Computed values

At the DFT-PBEsol level, FeMnPt3Ni4 [Imm2] shows an energy relative to the composition-weighted average of FePt4Ni4 and FeMn4Ni4 in their I4/mmm forms of -34.20 meV per atom, a polycrystalline Poisson's ratio ν (Hill average) of 0.305, a longitudinal wave speed c_L in a polycrystal of 5.013 km s⁻¹, a transverse sound velocity v_t of the polycrystalline aggregate of 2.654 km s⁻¹ and a Debye temperature Θ_D from the average sound velocity of 381.9 K.

At the DFT-PBEsol level, FeMn2Pt2Ni4 [No. 71] (remark: not the ground state) shows an energy relative to the composition-weighted average of FePt4Ni4 and FeMn4Ni4 in their I4/mmm forms of -31.63 meV per atom, a polycrystalline Poisson's ratio ν (Hill average) of 0.292, a longitudinal wave speed c_L in a polycrystal of 4.938 km s⁻¹, a transverse sound velocity v_t of the polycrystalline aggregate of 2.676 km s⁻¹ and a Debye temperature Θ_D from the average sound velocity of 389.2 K.